Computed values

We ran MS1 on CoAg7 (Fm-3m) (remark: not the ground state) and found that its E_form is 0.22 eV per atom.
We ran vdW-DF2 on Sc2In4Te3S5 (Pm) (+0.75% shear strain between [100] and [010]) and found that its density of states within about 0.4 eV of the Fermi energy is 0.326 states/eV per atom.
When UAgAl intermetallic (P6_3/mmc) is calculated with PBEsol, the ρ_calc is 10.95 g/cm^3, the average nearest-neighbor distance ⟨dNN⟩ is 2.775 Å, the unit-cell parameter a is 4.851 Å, the lattice constant c is 5.550 Å and the ⟨dNN⟩ (Al site, 11-fold coordination) is 2.973 Å.
When C4H20Cl6Ir2O6 (P-1) is calculated with DD-RSH-CAM, the computed energy band gap is 6.23 eV.
We ran HSEsol on a two-dimensional (2D) nanosheet of ScGeBiTe4 (+0.5% in-plane biaxial strain) and found that its computed energy band gap is 1.21 eV.
We ran SevenNet-l3i5 (machine-learned potential) on AlIn2GaP3Sb (Pm) and found that its V/N is 25.6 Å3/atom.
We ran PET-OMat-S (machine-learned potential) on Co4Pd intermetallic (I4/mmm) (+0.75% isotropic strain within the (100) plane) and found that its strain energy per atom is 1.383 meV atom⁻¹ and its mean in-plane stress σ∥ (positive = tensile) is 2.470 GPa.
We ran r2SCAN on NBT (P4mm) and found that its computed Eg (direct) is 2.943 eV. When Na0.5Bi0.5TiO3 (alloy, R3c) is measured, the optical gap is 3.03 eV (ceramic, direct-gap Tauc plot, UV-visible Tauc plot).